{"formula": "α-Ga(001)/monoclinic HfSe3(001)", "xc": "r2SCAN+rVV10 with HSE06 band edges", "remark": "this method failed a lab check: a barrier's change between two metals on one substrate", "n-type barrier height [eV]": 0.262, "p-type barrier height [eV]": 0.564}
{"formula": "P4/mmm FePd(100) on P-6m2 MoC(10-10)", "xc": "r2SCAN+rVV10", "work of separation W_sep [J/m²]": 3.94, "shortest film–substrate distance [Å]": 1.86, "Φ(FePd) − Φ(MoC) [eV]": -1.23}
{"formula": "C40 TaGe2(0001) grown on hexagonal KSnAs(10-10)", "xc": "r2SCAN+rVV10", "remark": "this method failed a lab check: work of separation", "work of separation W_sep [J/m²]": 1.07}
{"formula": "hexagonal TiSe(10-10) grown on cubic MgAg(100), fit 3", "xc": "r2SCAN+rVV10", "work of separation W_sep [J/m²]": 1.22, "shortest film–substrate distance [Å]": 2.58, "Φ(TiSe) − Φ(MgAg) [eV]": -0.229}